Simulation summary

Task: estimate the ωB97X-D3(BJ) result for the pre-reactive complex for gas-phase ligand exchange between MoO2F2 and Al(C2H5)3 to form MoO2(C2H5)F and Al(C2H5)2F (S = 0).
Answer: d(Mo–F) for the bond broken by the reaction 1.84 Å, Mo-F Mayer bond order (bond broken by the reaction) 0.88, d(Al–C) for the bond broken by the reaction 2.08 Å, Al-C Mayer bond order (bond broken by the reaction) 0.60, r(Mo–C) for the bond made in the reaction 2.58 Å and Mayer bond order for the molybdenum–carbon bond established in the course of the reaction 0.44

Q: What does ωB97X-D3(BJ) give for the reactant complex for gas-phase abstraction from MoO2F2 by CH3 to give MoO2F and CH3F (doublet state)?
A: The d(Mo–F) for the bond broken by the reaction is 1.86 Å, the Mo-F Mayer bond order (bond broken by the reaction) is 0.80, the r(C–F) for the bond made in the reaction is 2.85 Å and the Mayer bond order for the carbon–fluorine bond established in the course of the reaction is 0.00.